With transition-state theory on ωB97M-V//r2SCAN+rVV10, we obtain for the reaction O-AlBr2* + H2O → O-AlBr(OH)* + HBr (co-reactant's ligand exchange; following O-H* + AlBr3 → O-AlBr2* + HBr; the grafted Al is bonded to one O and two OH of the surface) on hydroxylated α-Al2O3(0001), with 15.3 bridging OH per nm² (1.37 nm² cell) (remark: r2SCAN+rVV10 missed its lab check on barriers; a lower path may exist; the products lie above the transition state; the saddle may be that of another motion) a log10 of the rate constant in s⁻¹ from the adsorbed state at 400 °C of 10.1.

With transition-state theory on r2SCAN+rVV10, we obtain for the reaction O-SiH(OH)2* + H2O → O-Si(OH)3* + H2 (co-reactant's ligand exchange; following O-H* + SiH(NMe2)3 → O-SiH(NMe2)2* + HNMe2 and then O-SiH(NMe2)2* + H2O → O-SiH(NMe2)(OH)* + HNMe2 and then O-SiH(NMe2)(OH)* + H2O → O-SiH(OH)2* + HNMe2; the grafted Si is bonded to one O of the surface) on (101) face of α-cristobalite (SiO2) bearing 4.9 single silanols (≡Si–OH) per square nanometre (computational cell spanning 1.63 nm^2) (remark: this method missed its lab check on barriers; a higher saddle may lie on the way) a log10 of the rate constant (s⁻¹) for reaction from the adsorbed state at 300 °C of -1.3 and a log10 of the rate constant (s⁻¹) for reaction from the adsorbed state at 400 °C of 0.7.

Calculations on the reaction O-H* + GaCl3 → O-GaCl2* + HCl (first ligand exchange) on hydroxylated monoclinic HfO2(-111), with 2.3 terminal OH and 2.3 bridging OH per nm² (1.31 nm² cell) with transition-state theory on HSE06-D3(BJ)//r2SCAN+rVV10 (remark: r2SCAN+rVV10 missed its lab check on barriers; a higher saddle may lie on the way; the products lie above the transition state) yield a log10 of the rate constant (s⁻¹) for reaction from the adsorbed state at 100 °C of -5.1, a log10 of the rate constant (s⁻¹) for reaction from the adsorbed state at 200 °C of -1.4, a log10 of the rate constant (s⁻¹) for reaction from the adsorbed state at 300 °C of 1.0 and a log10 of the rate constant (s⁻¹) for reaction from the adsorbed state at 400 °C of 2.6.

Calculations on the reaction CH3* + H* → CH4(g) (recombinative desorption) at two bonded surface atoms (B-CH3 and N-H) on otherwise clean GaN(10-10) surface (1.32 nm² simulation cell) with transition-state theory on rev-vdW-DF2//r2SCAN+rVV10 (remark: r2SCAN+rVV10 missed its lab check on barriers) yield a log10 of the rate constant in s⁻¹ at 700 °C of 3.5, a log10 of the rate constant in s⁻¹ at 900 °C of 5.2 and a log10 of the rate constant in s⁻¹ at 1100 °C of 6.5.

With transition-state theory on HSE06-D3(BJ)//r2SCAN+rVV10, we obtain for the reaction BCl* → B* + Cl* (decomposition of an adsorbed fragment; the group's Cl moves to a surface Ge atom that is two bonds from its site) bridging the two atoms of one dimer (Ge and Ge) on Si(001)-2×1 slab with Ge as its top layer and no other adsorbates (computational cell spanning 2.36 nm^2) (remark: r2SCAN+rVV10 missed its lab check on barriers; a state with two lone dangling bonds may have a lower, spin-polarized form; the reference surface isn't in its lowest form) a log₁₀(k/s⁻¹) for barrier crossing at 400 °C of 0.8, a log₁₀(k/s⁻¹) for barrier crossing at 600 °C of 3.4, a log₁₀(k/s⁻¹) for barrier crossing at 800 °C of 5.0 and a log₁₀(k/s⁻¹) for barrier crossing at 1000 °C of 6.1.

With transition-state theory on RPBE//r2SCAN+rVV10, we obtain for the reaction Ga(CH3)2* + H* → GaCH3* + CH4(g) (elimination from an adsorbed fragment; the group's CH3 leaves with the other site's H) at the two atoms of one dimer (Ge-Ga(CH3)2 and Ge-H) on otherwise hydrogen-terminated Ge(001) 2x1 surface (2.56 nm² simulation cell) (remark: not checked against measurements) a log10 of the rate constant in s⁻¹ at 300 °C of -2.8, a log10 of the rate constant in s⁻¹ at 400 °C of -0.6 and a log10 of the rate constant in s⁻¹ at 500 °C of 1.1.

With transition-state theory on rev-vdW-DF2//r2SCAN+rVV10, we obtain for the reaction O-Zr(C5H5)(NMe2)2* + H2O → O-Zr(C5H5)(NMe2)(OH)* + HNMe2 (co-reactant's ligand exchange; following O-H* + ZrCp(NMe2)3 → O-Zr(C5H5)(NMe2)2* + HNMe2; the grafted Zr is bonded to two O of the surface) on a-InGaZnO4 surface, OH coverage 6.9 nm⁻² (1.16 nm² simulation cell) (remark: r2SCAN+rVV10 missed its lab check on barriers; a higher saddle may lie on the way; a lower path may exist; one patch of a glass that a learned potential made; the products lie above the transition state; the saddle may be that of another motion) a log10 of the rate constant in s⁻¹ from the adsorbed state at 300 °C of 7.1 and a log10 of the rate constant in s⁻¹ from the adsorbed state at 400 °C of 8.0.

With transition-state theory on r2SCAN+rVV10, we obtain for the etch step *OH + *OH → *O + H2O(g) (H2O forming from OH and a neighbouring OH; once the site has reacted with 2 HF) on adsorbate-free m-WO3(001) (in-plane supercell area: 1.08 nm2) (remark: not checked against measurements; the initial surface may have a lower form; the products lie above the transition state) a log10 of the rate constant for crossing the barrier (in s⁻¹) at 25 °C of -0.2, a log10 of the rate constant for crossing the barrier (in s⁻¹) at 250 °C of 5.5 and a log10 of the rate constant for crossing the barrier (in s⁻¹) at 600 °C of 8.6.

With transition-state theory on HSE06-D3(BJ)//r2SCAN+rVV10, we obtain for the reaction Ta-N-H* + TiCl4 → Ta-N-TiCl3* + HCl (next cycle's ligand exchange; following N-H* + TaCl5 → N-TaCl4* + HCl and then N-TaCl4* + NH3 → N-TaCl3(NH2)* + HCl and then N-TaCl3(NH2)* + NH3 → N-TaCl2(NH2)2* + HCl and then N-TaCl2(NH2)2* + NH3 → N-TaCl(NH2)3* + HCl and then N-TaCl(NH2)3* + NH3 → N-Ta(NH2)4* + HCl; the grafted Ta is bonded to one NH of the surface) on β-phase Si3N4(0001) at coverages of 6.0 NH2 nm⁻² and 6.0 NH nm⁻² (computational cell spanning 1.50 nm^2) (remark: r2SCAN+rVV10 missed its lab check on barriers; a higher saddle may lie on the way; the products lie above the transition state; the saddle covers only a later part of the step) a log₁₀ k from the initial state at 100 °C, with k in s⁻¹ of -1.3, a log₁₀ k from the initial state at 200 °C, with k in s⁻¹ of 1.9, a log₁₀ k from the initial state at 300 °C, with k in s⁻¹ of 4.0 and a log₁₀ k from the initial state at 400 °C, with k in s⁻¹ of 5.5.

With transition-state theory on r2SCAN+rVV10, we obtain for the reaction B(C2H5)3(g) + H* → B(C2H5)2* + C2H6(g) (exchange with a surface group; the molecule's C atom bonds to the surface group's H atom, and the rest of the molecule stays on the surface) at a surface Al atom on AlN(0001) under H coverage (0.75 ML H (per top-layer atom), cell area 1.00 nm²) (remark: not checked against measurements) a log10 of the rate constant (s⁻¹) for reaction from the adsorbed state at 1100 °C of 7.7, a log10 of the rate constant (s⁻¹) for reaction from the adsorbed state at 1350 °C of 8.5 and a log10 of the rate constant (s⁻¹) for reaction from the adsorbed state at 1600 °C of 9.0.

With transition-state theory on HSE06-D3(BJ)//r2SCAN+rVV10, we obtain for the reaction O-ZnMe* + H2O → O-Zn(OH)* + CH4 (co-reactant's ligand exchange; following O-H* + ZnMe2 → O-ZnMe* + CH4; the grafted Zn is bonded to one O and one OH of the surface) on hydroxylated bixbyite In2O3(111), with 3.4 bridging OH per nm² (1.78 nm² cell) (remark: r2SCAN+rVV10 missed its lab check on barriers) a log10 of the rate constant in s⁻¹ from the adsorbed state at 400 °C of 2.6.

With transition-state theory on HSE06-D3(BJ)//r2SCAN+rVV10, we obtain for the ligand transfer O* + Hacnac → O-H* + acnac* (acnac = 4-iminopent-2-en-2-olate), which hands acnac to a top Sn atom (originally bonded to 5 O) on clean SnO2(110) (rutile) (in-plane supercell area: 1.29 nm2) (remark: not checked against measurements; sensitive to the slab's thickness) a log10 of the rate constant (s⁻¹) from the adsorbed state at 150 °C of 10.9, a log10 of the rate constant (s⁻¹) from the adsorbed state at 250 °C of 11.3 and a log10 of the rate constant (s⁻¹) from the adsorbed state at 350 °C of 11.5.

Calculations on the reaction Ti(NMe2)4 → Ti(NMe2)3* + NMe2* (dissociative adsorption) on uncovered Ni(111) surface (0.83 nm² simulation cell) with transition-state theory on r2SCAN+rVV10 (remark: this method missed its lab check on barriers; crowded by its periodic images) yield a log10 of the rate constant in s⁻¹ from the adsorbed state at 100 °C of 5.1, a log10 of the rate constant in s⁻¹ from the adsorbed state at 200 °C of 6.8, a log10 of the rate constant in s⁻¹ from the adsorbed state at 300 °C of 7.9 and a log10 of the rate constant in s⁻¹ from the adsorbed state at 400 °C of 8.7.

With transition-state theory on r2SCAN+rVV10, we obtain for the ligand transfer F* + GeCl4 → Cl* + GeFCl3, which hands Cl to a top Ga atom (originally bonded to 5 F) on GaF3(01-12) at its fivefold site (2.01 nm² cell) (remark: this method missed its lab check on barriers; the products lie above the transition state) a log10 of the rate constant (s⁻¹) from the adsorbed state at 150 °C of 9.7, a log10 of the rate constant (s⁻¹) from the adsorbed state at 250 °C of 10.1 and a log10 of the rate constant (s⁻¹) from the adsorbed state at 350 °C of 10.4.

With transition-state theory on HSE06-D3(BJ)//r2SCAN+rVV10, we obtain for the reaction Cl* + H* → HCl(g) (recombinative desorption) at two bonded surface atoms (In-Cl and P-H) on otherwise clean InP(110) surface (1.47 nm² simulation cell) (remark: r2SCAN+rVV10 missed its lab check on barriers; the products lie above the transition state) a log10 of the rate constant in s⁻¹ at 400 °C of 2.9, a log10 of the rate constant in s⁻¹ at 550 °C of 4.7 and a log10 of the rate constant in s⁻¹ at 700 °C of 6.0.

With transition-state theory on rev-vdW-DF2//r2SCAN+rVV10, we obtain for the reaction Zn(C2H5)2(g) → ZnC2H5* + C2H5* (dissociative adsorption) at the two atoms of one dimer (bare As and bare As) on clean GaAs(001)-β2(2×4) (top-dimer site, 2.55 nm² simulation cell) (remark: r2SCAN+rVV10 missed its lab check on barriers) a log10 of the rate constant in s⁻¹ from the adsorbed state at 400 °C of 3.9, a log10 of the rate constant in s⁻¹ from the adsorbed state at 550 °C of 5.5 and a log10 of the rate constant in s⁻¹ from the adsorbed state at 700 °C of 6.7.